| crystal | case | method | remark | result |
|---|---|---|---|---|
| the reaction CHCHC(O)CHCC* → CCHC(O)CHCC* + H* on Rh(211) | - | RPBE//rev-vdW-DF2 | not checked against measurements | reaction energy (each species adsorbed separately) -0.42 eV |
| Cu(100) with a terrace Br density of 1.0 per nm² | etch step *CuBr + *Br → CuBr2(g) (the Cu is an adatom, and takes Br from the terrace), surface area of 1.01 nm² per cell | rev-vdW-DF2//r2SCAN+rVV10 | not checked against measurements | reaction energy (to the adsorbed products, before desorption) 0.09 eV |
| Si(111), with one H on each top Si atom | etch step (*Si)2Si(OH)2 + H2O(g) + H2O(g) → (*Si)Si(OH)3 + *SiH + H2O(g) (H2O breaking the Si-Si back bond, with a second H2O as the proton's relay; once the site has reacted with 1 H2O), 1.15 nm² cell | HSE06-D3(BJ)//r2SCAN+rVV10 with a CCSD(T) cluster correction | not checked against measurements; other bonds change too | reaction energy (from the separated reactants to the separated products) -0.75 eV; reaction energy (from the separated reactants to the adsorbed products, before desorption) -1.02 eV; desorption energy of the gaseous product 0.27 eV |
| clean Ru(0001) | reaction HfCl4 → HfCl3* + Cl* at a full inhibitor layer of butanoic acid (bound by nPrCOOH → C4H7O2* + ½ H2; 6.3 per nm²), less one molecule per cell,, A = 1.57 nm² per cell | optB88-vdW//r2SCAN+rVV10 | not checked against measurements; includes a rearrangement of the surface; the inhibitors move aside, over an unknown barrier | reaction energy (from the separated reactants to the adsorbed products) -1.56 eV |
| Mo(CH<sub>3</sub>)Cl<sub>3</sub>(ads) → MoCl<sub>3</sub>(ads) + CH<sub>3</sub>(ads) on Mo(110) | - | optB88-vdW//rev-vdW-DF2 | this method puts whole depositions too far uphill; a bond is so stretched that an adsorbate may be little more than its pieces | reaction energy (each species adsorbed separately) 0.23 eV |
| I atom transfer from adsorbed SiClI<sub>3</sub> to the Si-terminated (112) surface of tetragonal MoSi<sub>2</sub>, leaving SiClI<sub>2</sub>* | - | r2SCAN+rVV10//rev-vdW-DF2 | not checked against measurements; an adsorbate has partly split | reaction energy (each species adsorbed separately) -0.62 eV |
| HI_ads → H_ads + I_ads on RhAl(110), Al/Rh-terminated | - | RPBE//rev-vdW-DF2 | not checked against measurements | reaction energy (each species adsorbed separately) -1.73 eV |
| the reaction C2H4* → 2 CH2* on Si-terminated tetragonal WSi2(112) | - | rev-vdW-DF2 | not checked against measurements; the surface itself rearranges | reaction energy (each species adsorbed separately) 0.13 eV |
| Cu<sub>2</sub>O(100) with a bridging OH density of 5.6 nm⁻², as a model of the native oxide on Cu | reaction C4H10O3P* + H2 → BuPO3H2 + H* at a full inhibitor layer of butylphosphonic acid (bound by BuPO3H2 + OH* → PC4H10O3* + H2O; 5.6 per nm²), A = 1.43 nm² per cell | optB88-vdW//r2SCAN+rVV10 | r2SCAN+rVV10 missed its lab check on layers' densities and losses | reaction energy (from the separated reactants to the adsorbed products) 0.57 eV; reaction energy (from the separated reactants to the separated products) 1.61 eV; desorption energy of the gaseous product 1.04 eV |
| a-Al<sub>2</sub>O<sub>3</sub> with an OH site density of 7.2 sites/nm² | reaction [C2H3O2]* + MoO2Br2 → Br* + [C2H3O2]MoO2Br* at a full inhibitor layer of acetic acid (bound by AcOH + OH* → C2H3O2* + H2O; 5.4 per nm²), A = 1.11 nm² per cell | HSE06-D3(BJ)//r2SCAN+rVV10 | not checked against measurements; a chelated product may be lower; includes a rearrangement of the surface; one patch of a glass that a learned potential made; other bonds change too; the reference layer relaxed to a lower form; the slab has a lower form | reaction energy (from the separated reactants to the adsorbed products) 0.27 eV |
| reaction Al(N(CH3)2)(MeCp)* → Al(MeCp)* + N(CH3)2* on Al/Sc-terminated Al3Sc(111) | - | r2SCAN+rVV10//rev-vdW-DF2 | this method puts whole depositions too far uphill | reaction energy (each species adsorbed separately) 0.17 eV |
| a-TiO<sub>2</sub> with an OH site density of 4.1 sites/nm² | reaction C2H3O2* + H2 → AcOH + H* at a full inhibitor layer of acetic acid (bound by AcOH + OH* → C2H3O2* + H2O; 4.1 per nm²), A = 1.46 nm² per cell | r2SCAN+rVV10 | this method missed its lab check on layers' densities and losses; one patch of a glass that a learned potential made | reaction energy (from the separated reactants to the adsorbed products) 1.14 eV; reaction energy (from the separated reactants to the separated products) 2.29 eV; desorption energy of the gaseous product 1.15 eV |